Calculated properties

FrRb2TaTe4 (I-42m) by DFT-HSE06 → cell volume per atom 47.1 Å³ per atom